Computed values

## U2Sb2BiAs (space group P-4m2)
DFT-r2SCAN results
remark: doubtful: it includes the strain energy of another functional's geometry
enthalpy of mixing ΔH_mix from the P4/nmm end members USbBi and USbAs: -26.15 meV per atom